Computed values

RPBE ΔSCF on r2SCAN+rVV10 geometries gives a C atom (bonded to 3 H, and to 2 Mo of the surface) of intact adsorbed AlHMe2 on clean Mo(110) surface (areal coverage of 0.89 per square nanometer) (remark: not checked against measurements; partly dissociated, with a bond stretched by over 18%; at best metastable, as a reacted form is lower) a core-level C 1s binding-energy shift (relative to C bonded to 3 H and Al in gaseous AlHMe2, after adding the adsorbate-free surface's work function) of -1.09 eV. r2SCAN meta-GGA gives a Ga atom (bonded to 5 O; 3.70 Å from the defect) at an O vacancy (charge 0; the missing O was bonded to 2 Ga and 1 Zn; nearest metals Ga at 1.6 Å, Ga at 1.6 Å, Zn at 2.3 Å, Ga at 2.9 Å and Ga at 3.2 Å) in amorphous GaZnO_x (Ga/Zn = 5/1) (remark: such values missed their lab check; a learned potential made the glass) a ⁷¹Ga quadrupole coupling constant (C_Q) of 8.6 MHz and a quadrupole asymmetry parameter η of 0.84. rev-vdW-DF2 predicts that the band of the antisymmetric Si-Cl stretch of Cl bonded to Si (mixed with the bend of GeH bonded to three Ge; 2 modes per cell) at the reacting site after the step SiH2Cl2(g) → SiHCl2* + H* (at the two atoms of one dimer (bare Ge and bare Ge)) on clean 2×1-reconstructed Ge(001) surface (cell area 2.6 nm²) (remark: not checked against measurements; the product may have lower forms) has an infrared band strength per cell for out-of-plane polarisation of 0.1 km/mol. rev-vdW-DF2//r2SCAN+rVV10 predicts that the ligand transfer F* + PCl3 → Cl* + PFCl2, which hands Cl to a top Hf atom (originally bonded to 5 F and 3 O) on fluorinated monoclinic HfO2(-111), with 18.3 F per nm² (1.31 nm² cell) (remark: not checked against measurements; the starting site has a lower form; the surface is metastable, as it has a lower form) has an adsorption energy E_ads prior to reaction, with negative values for exothermic adsorption of -0.34 eV, a ΔE_rxn (separated reactants → adsorbed products, before desorption) of 0.35 eV and a reaction energy from the separated reactants to the separated products, in the surface's lowest form found of 0.17 eV. optB88-vdW on rev-vdW-DF2 geometries gives an ordered monolayer of the phosphonic acid C6H7O3P (R-PO(OH)2 → RPO3H* + ½ H2, R = phenyl) on clean RuAl(110) surface (3.19 molecules per square nanometre, with 2 in the computational cell) (remark: not checked against measurements; r2SCAN+rVV10's magnetism here may be an artefact; noisy by about 0.05 eV) a work function of the bare surface of 4.92 eV. LC-ωPBE + transition-state theory with a kT/h prefactor gives a Si dangling bond (backed by two Si and one Ge, a model of the Pb1 centre) near the interface of SiO2 on Si0.5Ge0.5(001) strained to Si (1.0 Å into the Si0.5Ge0.5 from interface 1, total charge 0, reaction: Si• + NH3 → Si-NH2 + H) (remark: one path at one site in one model; the bonds that change differ from those named; the released atom ends up bonded, not free; not checked against measurements) a decadic logarithm of the forward rate constant in 1/s, corrected for zero-point energy, at 125 °C of -8.4 and a decadic logarithm of the forward rate constant in 1/s, corrected for zero-point energy, at 400 °C of 0.5. r2SCAN meta-GGA predicts that the (311) surface plane of C (No. 227) (slab t = 18.2 Å, (1×1) relaxed, layer spacing at cut d = 0.80 Å) has a workfunction of 5.8 eV. Measurements on C (diamond, Fd-3m) find a work function of 4.8 eV (p-type). PBEsol ΔSCF on r2SCAN+rVV10 geometries gives an N atom (in C9H17N2O3Zr; bonded to 2 C and Zr; one of 2 alike) of the adsorbed product of the step O-Zr(C5H5)(NMe2)2* + O3 → O-Zr(NMe2)2(C5H5O3)* (earlier: ZrCp(NMe2)3 binds at O-H and loses NMe2 as HNMe2) on SiO2(101) (α-cristobalite, single SiOH: 4.9 nm⁻²) (areal coverage of 0.61 per square nanometer) (remark: its lab check passed, but had no case like this; the product may have lower forms) a N 1s core-level binding energy (CLBE, from the surface's pre-adsorption vacuum level, aligned to one measured peak) of 403.44 eV. HSE06 hybrid DFT gives the nitrogen vacancy with an added fluorine atom near the interface of Si3N4 deposited on the polar faces of GaN (depth 6.0 Å in the GaN, N-polar (000-1) face against Si3N4, interface 2) (remark: one site in one model; not checked against measurements) an E_B for F relative to F_i 4.9 Å into GaN (E_F at GaN VBM, E_B > 0 bound) of 4.97 eV, a ΔE_b (positive if bound) with respect to F_i 4.9 Å deep in the GaN, E_F at midgap(GaN) of 4.62 eV and a binding energy (positive if bound) relative to interstitial F 4.9 Å into the GaN, Fermi level at the CBM of GaN of 2.48 eV. rev-vdW-DF2//r2SCAN+rVV10 gives a rearranged model of amorphous Al2O3 with OH termination in which bromine replaces 1.8 OH groups per square nanometer (1.11 nm² surface cell) (remark: a rebuilt layer, which a real surface needn't reach; one patch of a glass that a learned potential made) a vacuum level offset between the modified and unmodified surfaces (modified minus unmodified), referenced to the bulk-like region of the slab of 1.36 eV. HSE06 hybrid DFT predicts that F-for-O substitution in a monoclinic HfO2(001) stack with Ti3AlC(001) electrodes on both sides (N = 7.5×10¹³ cm⁻², m-HfO2 site coordinated to 3 Hf, 5.4 Å from the electrode's outermost plane at interface 1) (remark: one site in one model; run without spin; not checked against measurements) has a formation energy at the Fermi energy of the electrode, using F2 and O2 molecules as chemical potential references of 0.94 eV. DD-PBE0 on HSE06 geometries gives a substitutional aluminum impurity at the silicon site complexed with interstitial fluorine (Al_Si–F_i) in 4H-SiC (4H polytype, charge -1, spin 1/2, on the hexagonal site of Si, about C1 symmetry, nucleus: C with 4 Si at 1.87 to 1.89 Å, 2.81 Å from the atom with the most spin) (remark: this charge is never the stable one) an A_iso(¹³C) of 22.6 MHz, an axial component b of the carbon-13 hyperfine tensor (A∥ = a + 2b) of 6.31 MHz and a net unpaired spin inside the atomic Voronoi polyhedron of 0.059 electrons. transition-state theory on r2SCAN+rVV10 gives a single Ti adatom on Cu(111) under 1.5% of biaxial compression (remark: not checked against measurements; only a scale, as the barrier is under 3 kT) a single-path hopping rate in the most favorable direction at 25 °C of 1.9e+12 s⁻¹, a single-path hopping rate in the most favorable direction at 100 °C of 1.9e+12 s⁻¹, a single-path hopping rate in the most favorable direction at 250 °C of 1.9e+12 s⁻¹ and a single-path hopping rate in the most favorable direction at 400 °C of 1.9e+12 s⁻¹. B3LYP-D4/C-PCM predicts that the 1st TS for Si-O cleavage with OH⁻(aq) as the etching species and the Si(OSiH3)F2-OSiH3 cluster standing in for SiO2 (no further explicit waters, etchant at 1 mol/L, associative path; at this point: Si-O forms) has an interatomic distance r(Si-O) for the bond to the departing group of 1.601 Å, a magnitude of the imaginary wavenumber of 140 cm⁻¹, a Si-O distance (forming bond) of 2.869 Å and an angle of the bond being formed to the leaving-group bond of 75 degrees. HSE06 hybrid DFT gives Ge_Hf defect near the interface between amorphous HfO2 and the amorphous SiO2 beneath it (0.1 Å into the amorphous HfO2 from interface 2, at a site bonded to 7 O, Fermi level at the VBM of amorphous HfO2, against Ge and hcp Hf) (remark: one site in one model; a hybrid's energy for a metal is a doubtful reference; not checked against measurements) an E_form(q = 0) of 6.45 eV and an E_form(q = -1) of 10.06 eV. HSE06 hybrid DFT predicts that interstitial H in cubic Y2O3 (Ia-3) (net spin 1 μB at charge 0 and 0 μB at charge -1, in a metastable form at charge 0) (remark: one charge is never the lowest (negative U)) has a (0/-) CTL above the VBM of 1.79 eV and a (0/-) CTL below the CBM of 3.87 eV. HSE06 hybrid DFT predicts that a substitutional carbon impurity at the oxygen site complexed with a substitutional zinc impurity at the gallium site (C_O–Zn_Ga) in beta-Ga2O3 (charge 0, spin 1/2, on the Ga site with 4 O at a mean 1.84 Å and the O site with 3 Ga at a mean 1.87 Å, about C1 symmetry, nucleus: C with 1 O at 1.46 Å, 2 Ga at 1.99 to 2.00 Å and 1 Zn at 2.15 Å, part of the defect and with the most spin) has a ¹³C hyperfine tensor eigenvalue with the smallest absolute value of 11.0 MHz, an intermediate-magnitude principal value of the ¹³C hyperfine tensor of 16.2 MHz, a principal ¹³C hyperfine coupling constant of largest magnitude of 210 MHz and a part of the ¹³C hyperfine constant a_iso due to core-electron spin polarization of -75.3 MHz. rev-vdW-DF2 predicts that the reaction Ni(dmap)2* → Ni(CH3N(CH3)CHCH(CH3)O)(dmap)* + H* on Ni/Si-terminated NiSi(111) precovered with 7.8 Ni per nm² (1.54 nm² cell, dmap: 1-dimethylamino-2-propoxide) (remark: this method missed its lab check on clean surfaces' barriers) has an activation barrier relative to the adsorbed reactant of 1.58 eV and an E_TS − E(gas-phase reactant) of -1.67 eV. RPBE//rev-vdW-DF2 gives RhCl(CO)2* → RhCl(CO)* + CO* on Rh(211) precovered with 5.6 Al atoms/nm² (1.07 nm² surface supercell) (remark: a ligand is bound by another atom than usual; an adsorbed state may be short-lived; it may split as it lands) an activation barrier relative to the adsorbed reactant of 0.04 eV. r2SCAN meta-GGA gives indium diffusion via vacancies in Ti2N (No. 136) (substitutional on the Ti site, paired with V_Ti) (remark: not checked against measurements; activation energies built on it missed their lab check) a migration barrier E_m (∥ [001]) of 2.43 eV, an upper bound on the 3D migration barrier of 3.03 eV and a highest transition-state energy among the impurity hops, referenced to the ground-state impurity–vacancy complex of 0.78 eV. transition-state theory with Eckart tunneling on PBE0-D3(BJ)//ωB97X-D3(BJ) gives the gas-phase abstraction Ru(Me-amd)2(CO)2 + CH3 → Ru(CH3NC(CH2)NCH3)(Me-amd)(CO)2 + CH4 (Me-amd: N,N'-dimethylacetamidinate) (remark: not checked against measurements) a log10 k_HPL at 100 °C (k in cm³/molecule/s) of -16.3, a log10 k_HPL at 200 °C (k in cm³/molecule/s) of -15.8, a log10 k_HPL at 300 °C (k in cm³/molecule/s) of -15.3 and a log10 k_HPL at 400 °C (k in cm³/molecule/s) of -15.0. r2SCAN meta-GGA gives an O atom (bonded to 2 In and 1 Ga; 3.80 Å from the defect) at an O vacancy holding one H (charge +1; as H on metal; the missing O was bonded to 3 Ga; nearest metals Ga at 1.7 Å, Ga at 2.0 Å, Ga at 2.3 Å, Ga at 3.3 Å and In at 3.5 Å) in amorphous In-Ga oxide (In:Ga = 1:1) (remark: not checked against measurements; a learned potential made the glass; without the cell's charged background, about 0.2 eV higher per unit of positive charge; with the core hole its sign may differ) an O 1s XPS binding energy shift (initial-state approximation) referenced to the mean of all O sites in the defect-free film of -0.04 eV and an initial-state oxygen 1s core-electron binding energy minus that of the same atom without the defect of -0.04 eV. r2SCAN+rVV10 gives Nb on Ga's site in zinc-blende GaSb (F-43m) a Bader charge on Nb for defect charge state q = 0 of 0.96 e. binary-encounter-Bethe (BEB) theory on G0W0 levels//ωB97X-D3(BJ) gives gaseous Ni(CO)3(PF3) (name: tricarbonyl(trifluorophosphine)nickel) (remark: not checked against measurements) a total electron impact ionisation cross-section at 70 eV of 17.3 Å², a total electron impact ionisation cross-section at 100 eV of 18.3 Å², a total electron impact ionisation cross-section at 200 eV of 16.7 Å², a total electron impact ionisation cross-section at 500 eV of 11.1 Å² and a total electron impact ionisation cross-section at 1000 eV of 7.12 Å².